DFT results

BaVNiAs₂ (No. 119) by r²SCAN -> v_t (polycrystal) 2.392 km s⁻¹, Θ_D (elastic) 286.4 K